Relaxed structures from a DFT study of the P vacancy at the In core of the 30° Shockley partial in InP (F-43m)

They can include metastable forms and reference structures, such as a clean host or a free molecule. Learned potentials proposed many of the starting structures, and made any amorphous part.

The defect in the perfect supercell (In288P287, charge +2, net moment 1 μB), relaxed in r2SCAN:
575
Lattice="21.7031 -20.4618 0 21.7031 20.4618 0 0 0 16.707" pbc="T T T"
P 21.703 -17.902 0
In 24.119 -17.05 0
P 16.881 -14.487 0
P 24.113 -14.494 0
In 19.294 -13.635 0.001
In 26.524 -13.645 0
P 12.058 -11.081 -0.001
P 19.291 -11.081 -0.001
P 26.521 -11.086 0
In 14.469 -10.226 0
In 21.701 -10.229 0
In 28.928 -10.24 0.005
P 14.469 -7.671 0
P 21.701 -7.672 -0.001
P 28.927 -7.678 0
In 9.648 -6.819 0
In 16.879 -6.818 -0.001
In 24.109 -6.82 0
In 31.328 -6.838 0.031
P 9.646 -4.263 0
P 16.88 -4.261 0
P 24.111 -4.263 -0.001
P 38.589 -4.282 0.037
In 4.828 -3.41 0
In 12.058 -3.411 0
In 19.289 -3.409 0
In 26.514 -3.406 0.001
P 4.824 -0.853 0
P 12.057 -0.853 -0.001
P 19.29 -0.851 0
P 26.52 -0.851 -0.001
P 40.996 -0.849 0.003
In 0.013 0.006 0
In 7.237 -0.002 -0.001
In 14.468 -0.003 -0.001
In 21.699 0.001 0
In 28.919 0.013 0.005
In 36.182 0.026 0.031
P 7.234 2.557 0
P 14.468 2.557 0
P 21.702 2.558 0
P 28.935 2.564 -0.001
P 36.174 2.57 0
In 9.646 3.404 0
In 16.879 3.406 -0.001
In 24.111 3.412 0
In 31.341 3.421 0.001
In 38.589 3.424 0.006
P 9.644 5.966 0
P 16.881 5.968 0
P 24.115 5.968 0
P 31.35 5.972 -0.001
In 12.055 6.806 0
In 19.295 6.812 0.001
In 26.526 6.822 0
In 33.76 6.828 0
P 12.055 9.376 0.003
P 19.298 9.373 0.003
P 26.528 9.379 0
In 14.472 10.192 0.008
In 21.712 10.225 0
In 28.939 10.232 0
P 14.489 12.79 0.037
P 21.71 12.785 0.004
P 28.939 12.789 0
In 24.125 13.64 0.001
P 24.116 16.198 0
In 19.329 17.061 0.008
In 33.7 -3.366 0.102
In 20.505 -17.043 2.09
P 20.498 -14.489 2.088
P 27.729 -14.497 2.088
In 15.676 -13.633 2.089
In 22.91 -13.639 2.088
P 15.675 -11.079 2.088
P 22.907 -11.082 2.088
P 30.137 -11.09 2.09
In 10.852 -10.227 2.088
In 18.086 -10.227 2.088
In 25.316 -10.233 2.089
P 10.852 -7.672 2.088
P 18.085 -7.671 2.088
P 25.316 -7.674 2.087
P 32.546 -7.687 2.099
In 13.263 -6.819 2.088
In 20.495 -6.818 2.088
In 27.721 -6.825 2.092
In 34.944 -6.837 2.118
P 6.029 -4.264 2.088
P 13.263 -4.262 2.088
P 20.496 -4.261 2.088
P 27.734 -4.266 2.081
P 34.986 -4.276 2.085
In 8.442 -3.411 2.088
In 15.674 -3.41 2.088
In 22.904 -3.408 2.088
In 30.134 -3.402 2.099
In 37.386 -3.383 2.118
P 1.207 -0.852 2.089
P 8.44 -0.853 2.088
P 15.674 -0.852 2.088
P 22.906 -0.852 2.088
P 30.143 -0.852 2.082
P 37.388 -0.84 2.099
In 3.623 0.001 2.088
In 10.852 -0.003 2.088
In 18.084 -0.001 2.088
In 25.312 0.004 2.089
In 32.545 0.007 2.099
In 39.806 0.016 2.096
P 3.617 2.557 2.088
P 10.851 2.557 2.088
P 18.085 2.559 2.088
P 25.319 2.559 2.088
P 32.559 2.558 2.081
P 39.793 2.566 2.09
In 6.029 3.407 2.088
In 13.262 3.404 2.088
In 20.496 3.408 2.089
In 27.726 3.416 2.089
In 34.968 3.423 2.092
P 13.262 5.966 2.089
P 20.499 5.967 2.09
P 27.732 5.97 2.088
P 34.967 5.974 2.087
In 8.436 6.81 2.09
In 15.674 6.809 2.089
In 22.91 6.819 2.089
In 30.142 6.825 2.089
P 15.68 9.377 2.097
P 22.912 9.377 2.09
P 30.145 9.379 2.088
In 10.843 10.21 2.096
In 18.095 10.222 2.091
In 25.324 10.23 2.089
P 18.091 12.785 2.096
P 25.323 12.788 2.09
In 20.51 13.635 2.091
In 27.736 13.641 2.089
P 20.501 16.195 2.098
In 22.92 17.055 2.089
P 21.705 -17.901 4.177
In 24.119 -17.05 4.177
P 16.882 -14.488 4.176
P 24.113 -14.493 4.176
In 19.294 -13.635 4.177
In 26.524 -13.645 4.177
P 12.058 -11.08 4.176
P 19.291 -11.08 4.176
P 26.522 -11.086 4.176
In 14.469 -10.226 4.176
In 21.702 -10.229 4.176
In 28.93 -10.239 4.179
P 14.469 -7.671 4.176
P 21.701 -7.672 4.176
P 28.931 -7.678 4.177
In 9.648 -6.82 4.177
In 16.88 -6.818 4.176
In 24.109 -6.82 4.176
In 31.334 -6.828 4.186
P 9.645 -4.263 4.177
P 16.88 -4.261 4.176
P 24.117 -4.263 4.174
P 31.35 -4.269 4.174
P 38.589 -4.264 4.183
In 4.827 -3.41 4.177
In 12.057 -3.411 4.176
In 19.29 -3.409 4.176
In 26.523 -3.408 4.174
In 33.748 -3.401 4.184
P 4.823 -0.853 4.176
P 12.057 -0.853 4.176
P 19.29 -0.851 4.177
P 26.526 -0.853 4.174
P 33.767 -0.851 4.174
P 41.001 -0.849 4.179
In 0.01 0.006 4.178
In 7.236 -0.002 4.176
In 14.468 -0.002 4.176
In 21.7 0.001 4.177
In 28.931 0.005 4.177
In 36.175 0.018 4.186
P 7.233 2.556 4.176
P 14.468 2.557 4.176
P 21.703 2.558 4.177
P 28.939 2.558 4.174
P 36.175 2.567 4.177
In 9.645 3.404 4.177
In 16.879 3.407 4.176
In 24.112 3.411 4.177
In 31.347 3.413 4.175
In 38.589 3.422 4.179
P 9.644 5.964 4.177
P 16.88 5.968 4.178
P 24.115 5.968 4.177
P 31.352 5.967 4.174
In 12.054 6.809 4.178
In 19.293 6.816 4.177
In 26.526 6.822 4.177
In 33.76 6.828 4.176
P 12.056 9.371 4.179
P 19.294 9.377 4.18
P 26.528 9.378 4.177
In 14.464 10.22 4.183
In 21.708 10.228 4.178
In 28.939 10.232 4.177
P 14.472 12.784 4.183
P 21.706 12.787 4.18
P 28.939 12.788 4.177
In 16.884 13.639 4.182
In 24.12 13.641 4.178
P 24.115 16.198 4.178
In 19.301 17.06 4.183
In 20.504 -17.044 6.265
P 20.498 -14.49 6.265
P 27.729 -14.496 6.265
In 15.676 -13.633 6.264
In 22.91 -13.639 6.265
P 15.675 -11.079 6.265
P 22.906 -11.083 6.264
P 30.139 -11.089 6.264
In 10.853 -10.228 6.264
In 18.086 -10.226 6.264
In 25.316 -10.233 6.264
P 10.852 -7.672 6.265
P 18.086 -7.67 6.264
P 25.315 -7.675 6.264
P 32.553 -7.681 6.263
In 13.264 -6.819 6.265
In 20.495 -6.818 6.264
In 27.72 -6.824 6.263
In 34.959 -6.83 6.266
P 6.028 -4.264 6.266
P 13.263 -4.262 6.265
P 20.499 -4.261 6.264
P 27.732 -4.265 6.263
P 34.976 -4.269 6.258
In 8.441 -3.411 6.265
In 15.674 -3.41 6.265
In 22.908 -3.409 6.263
In 30.134 -3.406 6.261
In 37.384 -3.4 6.266
P 1.209 -0.852 6.265
P 8.439 -0.854 6.265
P 15.673 -0.852 6.265
P 22.909 -0.852 6.264
P 30.144 -0.852 6.262
P 37.384 -0.848 6.263
In 3.623 0.001 6.265
In 10.851 -0.003 6.265
In 18.084 0 6.265
In 25.317 0.002 6.263
In 32.548 0.008 6.261
In 39.798 0.013 6.264
P 3.618 2.558 6.265
P 10.85 2.555 6.265
P 18.085 2.56 6.265
P 25.321 2.558 6.264
P 32.558 2.56 6.263
P 39.793 2.564 6.264
In 6.03 3.407 6.265
In 13.262 3.403 6.265
In 20.496 3.409 6.265
In 27.729 3.413 6.263
In 34.966 3.424 6.263
P 13.263 5.964 6.265
P 20.498 5.968 6.266
P 27.733 5.968 6.264
P 34.968 5.975 6.264
In 8.437 6.812 6.264
In 15.673 6.813 6.266
In 22.909 6.819 6.265
In 30.144 6.822 6.263
P 15.676 9.376 6.266
P 22.911 9.378 6.266
P 30.145 9.377 6.264
In 10.843 10.219 6.264
In 18.088 10.226 6.266
In 25.323 10.231 6.265
P 18.087 12.788 6.267
P 25.321 12.788 6.266
In 20.503 13.64 6.266
In 27.735 13.641 6.265
P 20.5 16.198 6.267
In 22.916 17.054 6.266
In 28.93 -10.239 8.35
In 31.332 -6.828 8.338
In 26.518 -3.407 8.347
In 33.747 -3.401 8.325
P 41.001 -0.849 8.35
In 28.929 0.006 8.347
In 36.173 0.02 8.338
In 31.345 3.417 8.347
In 38.589 3.422 8.35
P 12.056 9.371 8.35
In 14.464 10.221 8.35
In 19.3 17.059 8.35
P 21.705 -17.901 8.353
In 24.119 -17.05 8.353
P 16.882 -14.487 8.353
P 24.113 -14.493 8.353
In 19.294 -13.635 8.352
In 26.524 -13.645 8.352
P 12.058 -11.08 8.353
P 19.291 -11.08 8.353
P 26.522 -11.086 8.352
In 14.47 -10.226 8.353
In 21.701 -10.229 8.352
P 14.469 -7.67 8.353
P 21.701 -7.672 8.353
P 28.93 -7.679 8.35
In 9.648 -6.82 8.353
In 16.88 -6.818 8.353
In 24.109 -6.821 8.352
P 9.646 -4.263 8.353
P 16.88 -4.261 8.353
P 24.114 -4.263 8.353
P 31.348 -4.268 8.35
P 38.587 -4.264 8.353
In 4.826 -3.41 8.354
In 12.057 -3.411 8.353
In 19.29 -3.409 8.352
P 4.823 -0.853 8.354
P 12.057 -0.853 8.353
P 19.291 -0.851 8.352
P 26.525 -0.852 8.352
P 33.765 -0.85 8.35
In 0.011 0.006 8.351
In 7.236 -0.002 8.353
In 14.468 -0.002 8.353
In 21.7 0.001 8.351
P 7.233 2.556 8.353
P 14.468 2.557 8.354
P 21.703 2.558 8.352
P 28.938 2.559 8.352
P 36.175 2.568 8.351
In 9.645 3.404 8.353
In 16.879 3.408 8.354
In 24.112 3.411 8.351
P 9.644 5.964 8.353
P 16.88 5.97 8.354
P 24.116 5.968 8.352
P 31.351 5.97 8.353
In 12.055 6.808 8.351
In 19.293 6.817 8.354
In 26.526 6.822 8.351
In 33.761 6.828 8.352
P 19.294 9.378 8.353
P 26.528 9.378 8.352
In 21.708 10.228 8.354
In 28.94 10.231 8.352
P 14.471 12.786 8.352
P 21.705 12.787 8.353
P 28.939 12.788 8.353
In 16.884 13.639 8.353
In 24.12 13.641 8.354
P 24.114 16.198 8.354
In 20.505 -17.043 10.44
P 20.498 -14.489 10.441
P 27.728 -14.497 10.441
In 15.677 -13.633 10.44
In 22.91 -13.639 10.441
P 15.675 -11.079 10.441
P 22.906 -11.082 10.441
P 30.136 -11.09 10.439
In 10.853 -10.227 10.441
In 18.086 -10.227 10.441
In 25.315 -10.233 10.44
P 10.852 -7.672 10.441
P 18.085 -7.671 10.441
P 25.315 -7.675 10.441
P 32.543 -7.69 10.425
In 13.264 -6.819 10.441
In 20.495 -6.818 10.441
In 27.72 -6.827 10.436
In 34.94 -6.845 10.42
P 6.029 -4.264 10.442
P 13.263 -4.262 10.441
P 20.496 -4.261 10.441
P 27.722 -4.268 10.443
P 34.988 -4.278 10.43
In 8.442 -3.411 10.442
In 15.674 -3.41 10.441
In 22.904 -3.408 10.44
In 30.116 -3.402 10.415
In 37.392 -3.377 10.42
P 1.206 -0.852 10.441
P 8.44 -0.853 10.442
P 15.674 -0.852 10.441
P 22.906 -0.852 10.44
P 30.141 -0.85 10.442
P 37.389 -0.836 10.425
In 3.622 0 10.442
In 10.852 -0.003 10.442
In 18.084 -0.001 10.441
In 25.312 0.004 10.438
In 32.538 0.024 10.415
In 39.809 0.018 10.433
P 3.616 2.557 10.441
P 10.851 2.557 10.441
P 18.086 2.559 10.441
P 25.319 2.559 10.44
P 32.557 2.569 10.443
P 39.793 2.567 10.439
In 6.029 3.406 10.441
In 13.262 3.404 10.442
In 20.497 3.408 10.44
In 27.726 3.416 10.438
In 34.969 3.425 10.436
P 13.262 5.967 10.441
P 20.499 5.967 10.44
P 27.732 5.97 10.44
P 34.967 5.975 10.441
In 8.436 6.81 10.44
In 15.673 6.812 10.443
In 22.911 6.818 10.441
In 30.142 6.825 10.44
P 15.678 9.38 10.437
P 22.912 9.377 10.441
P 30.145 9.379 10.441
In 10.842 10.206 10.433
In 18.094 10.223 10.442
In 25.325 10.23 10.441
P 18.089 12.787 10.44
P 25.323 12.787 10.441
In 20.508 13.636 10.442
In 27.737 13.641 10.441
P 20.497 16.195 10.438
In 22.917 17.054 10.443
In 33.609 -3.303 12.294
P 21.703 -17.902 12.529
In 24.118 -17.05 12.53
P 16.881 -14.487 12.53
P 24.113 -14.494 12.53
In 19.294 -13.635 12.529
In 26.524 -13.645 12.529
P 12.058 -11.08 12.53
P 19.291 -11.081 12.53
P 26.52 -11.086 12.529
In 14.469 -10.226 12.53
In 21.701 -10.229 12.53
In 28.928 -10.241 12.524
P 14.469 -7.671 12.53
P 21.701 -7.672 12.53
P 28.927 -7.678 12.529
In 9.648 -6.82 12.53
In 16.879 -6.818 12.53
In 24.108 -6.82 12.529
In 31.331 -6.848 12.496
P 9.646 -4.263 12.53
P 16.88 -4.261 12.53
P 24.11 -4.263 12.529
P 31.314 -4.283 12.543
P 38.578 -4.278 12.509
In 4.828 -3.41 12.53
In 12.058 -3.411 12.53
In 19.289 -3.409 12.529
In 26.513 -3.405 12.529
P 4.824 -0.853 12.53
P 12.057 -0.853 12.53
P 19.29 -0.851 12.529
P 26.52 -0.85 12.528
P 33.768 -0.813 12.543
P 40.995 -0.849 12.528
In 0.013 0.006 12.53
In 7.237 -0.002 12.53
In 14.468 -0.003 12.53
In 21.699 0.001 12.529
In 28.919 0.013 12.522
In 36.193 0.026 12.496
P 7.234 2.557 12.53
P 14.468 2.557 12.53
P 21.702 2.558 12.529
P 28.934 2.564 12.528
P 36.173 2.57 12.53
In 9.646 3.405 12.53
In 16.88 3.406 12.53
In 24.111 3.412 12.528
In 31.34 3.421 12.529
In 38.59 3.424 12.524
P 9.644 5.967 12.529
P 16.881 5.968 12.53
P 24.116 5.968 12.529
P 31.349 5.973 12.53
In 12.056 6.807 12.53
In 19.296 6.812 12.529
In 26.526 6.822 12.529
In 33.76 6.828 12.529
P 12.054 9.377 12.528
P 19.298 9.373 12.528
P 26.528 9.379 12.53
In 14.47 10.198 12.527
In 21.712 10.225 12.53
In 28.94 10.232 12.529
P 14.482 12.799 12.508
P 21.71 12.785 12.528
P 28.939 12.789 12.53
In 16.914 13.618 12.54
In 24.125 13.64 12.529
P 24.116 16.198 12.53
In 19.323 17.061 12.527
In 20.506 -17.044 14.618
P 20.496 -14.491 14.618
P 27.729 -14.495 14.618
In 15.676 -13.633 14.618
In 22.91 -13.64 14.618
P 15.674 -11.08 14.618
P 22.906 -11.083 14.618
P 30.131 -11.086 14.618
In 10.852 -10.227 14.618
In 18.086 -10.227 14.618
In 25.316 -10.233 14.618
P 10.852 -7.672 14.618
P 18.085 -7.671 14.618
P 25.316 -7.674 14.618
P 32.512 -7.673 14.619
In 34.957 -7.118 14.632
In 13.263 -6.818 14.618
In 20.494 -6.819 14.618
In 27.721 -6.823 14.619
P 6.029 -4.264 14.618
P 13.263 -4.262 14.618
P 20.495 -4.262 14.618
P 27.722 -4.265 14.617
In 8.443 -3.411 14.618
In 15.674 -3.41 14.618
In 22.903 -3.408 14.618
In 30.109 -3.385 14.626
In 37.654 -3.302 14.632
P 1.207 -0.852 14.619
P 8.44 -0.853 14.618
P 15.674 -0.852 14.618
P 22.906 -0.852 14.618
P 30.127 -0.841 14.617
P 37.363 -0.812 14.619
In 3.624 0.001 14.618
In 10.852 -0.003 14.618
In 18.084 -0.001 14.618
In 25.311 0.005 14.618
In 32.52 0.024 14.626
In 39.822 0.025 14.619
P 3.617 2.558 14.618
P 10.851 2.557 14.618
P 18.086 2.558 14.618
P 25.318 2.56 14.618
P 32.554 2.568 14.618
P 39.787 2.571 14.618
In 6.03 3.408 14.618
In 13.263 3.403 14.618
In 20.497 3.408 14.618
In 27.724 3.417 14.618
In 34.966 3.423 14.619
P 13.263 5.966 14.618
P 20.499 5.967 14.619
P 27.732 5.971 14.618
P 34.967 5.973 14.618
In 8.437 6.809 14.618
In 15.675 6.808 14.618
In 22.911 6.818 14.618
In 30.141 6.826 14.618
P 15.678 9.378 14.619
P 22.913 9.376 14.619
P 30.144 9.38 14.618
In 10.84 10.192 14.619
In 18.099 10.208 14.619
In 25.326 10.23 14.618
P 18.107 12.774 14.62
P 25.323 12.788 14.619
In 20.524 13.636 14.619
In 27.737 13.641 14.618
P 20.5 16.196 14.62
In 22.922 17.055 14.619
P 31.343 -4.277 16.687
P 33.772 -0.841 16.687
In 16.918 13.615 16.702
